Simulation summary

formula & symmetry & case & theory & remark & result \\
\hline
CoNiCu2 & P-6m2 & Al substituting for Ni, 1 in 9 & DFT (PBEsol) & - & D(E) averaged from about 0.4 eV below to about 0.4 eV above E_F 0.961 states/eV per atom; spin polarization around the Fermi energy -41.79 %; total spin magnetic moment of the cell 14.53 Bohr magnetons; maximum site-projected spin moment 1.585 Bohr magnetons \\
Co21Ni2Pt & Immm & - & EAM (force field) & - & K_0 178 GPa \\
MgCu2SiSe3Te (010) & Cm & 4.1 Å slab & PBEsol+U & doubtful: it includes the strain energy of another functional's geometry & γ_surf 0.45 J/m² \\
In3NP2 & I-4m2 & Fe_{In} defect (next to 2 N and 2 P), 1 in every 15 substituted & HSE06 hybrid DFT & - & substitutional energy 0.40 eV \\
Ba2Pt & - & (11-20) thin film, thickness: approx. 9 Å & DFT (PBEsol) & - & a-axis lattice constant 7.669 Å; b-axis lattice constant 7.826 Å; nearest-neighbor distance averaged over all atoms 2.955 Å; z_max − z_min of the atomic positions 6.686 Å \\
PtNi6Sn & P-6m2 & neutral O_{i} defect, 24-atom supercell & r2SCAN meta-GGA & - & maximum change in position of a host atom 0.401 Å \\
CsSrCl3 & P4/mbm & Se substituting for Cl (2-fold site), 1 in 18 & mTASK & - & total spin magnetic moment of the cell 1.008 Bohr magnetons \\
Mn3B2 (101) & P4/mbm & 6.4 Å slab & HISS & - & calculated electronic band gap 0.00 eV \\
Ga5Al7 & C2/m & - & r2SCAN meta-GGA & - & D(E) averaged from about 0.4 eV below to about 0.4 eV above E_F 0.366 states/eV per atom \\
Ni5Pd3B4 & Cm & - & optB88-vdW & - & D(E) averaged from about 0.4 eV below to about 0.4 eV above E_F 0.445 states/eV per atom \\
CmCl3 (10-10) & P63/m & 19.1 Å slab & r2SCAN meta-GGA & - & calculated electronic band gap 3.51 eV \\
YScAlInN4 & Cm & O substituting for N (next to 2 Al, 1 In, 1 Sc and 2 Y), 1 in 16 & DFT (PBEsol) & - & substitutional energy -2.28 eV \\
Ti6Ni7Al16 & Fm-3m & Cd_{Al} defect (12-fold site), 1 in every 16 substituted & r2SCAN+rVV10 & - & substitutional energy 1.81 eV \\
InGa6Sb7 & Cm & neutral In_{Ga} defect (site 5 of 6), 42 atoms per supercell, pure elements as reference & DFT (PBEsol) & doubtful: it relaxed to a cell whose proportions differ from the given one's by over 8% & E_form 0.16 eV \\
NaLuRuH6 & F-43m & neutral V_{Na} defect, 36-atom supercell & DFT (PBEsol) & - & total spin magnetic moment of the cell 1 Bohr magnetons; maximum site-projected spin moment 0.194 Bohr magnetons \\
YSeF & P-6m2 & Zr_{Y} defect, 1 in every 8 substituted & r2SCAN meta-GGA & - & a-axis lattice constant 3.973 Å; c 3.950 Å; ⟨d⟩ from the doped site to its 3 NNs 2.240 Å; per-atom volume change ΔV/V_0 -1.481 % \\
Cd5SSeTe3 & R3m & - & Stillinger-Weber (force field) & without LO-TO splitting & highest-frequency Γ mode without LO–TO splitting 338 1/cm \\
FeRh4 & I4/mmm & neutral Rh vacancy (next to 12 Rh), 25-atom cell, Rh-rich & DFT (PBEsol) & not the ground state & E_form 2.02 eV \\
NaLi2Sb (110) & Fm-3m & 21.5 Å slab & HSE06 hybrid DFT & - & nearest-neighbor distance averaged over all atoms 2.879 Å; film thickness measured between the outermost atomic centers 19.50 Å; minimum atomic pair distance r_min 2.756 Å \\
Ti2NbPd9 & P4/mmm & neutral V_{Nb} defect, 48-atom supercell & r2SCAN+SOC & doubtful & D(E) averaged from about 0.4 eV below to about 0.4 eV above E_F 0.578 states/eV per atom \\
Sr2CoTcO6 (100) & I4/m & 5.5 Å slab & r2SCAN meta-GGA & not the ground state & nearest-neighbor distance averaged over all atoms 1.937 Å; film thickness measured between the outermost atomic centers 5.333 Å; minimum atomic pair distance r_min 1.735 Å \\
RbCa2Cl5 & Immm & neutral O_{i} defect, 32 atoms per supercell, pure elements as reference & DFT (PBEsol) & - & E_form 0.64 eV \\
WSnS4 & Cm & - & DFT-LDA & - & D(E) averaged from about 0.4 eV below to about 0.4 eV above E_F 0.414 states/eV per atom \\
hexagonal CsVCl3 (11-20) & - & 14.4 Å slab & HSE06 hybrid DFT & not the ground state & maximum site-projected spin moment 2.640 Bohr magnetons \\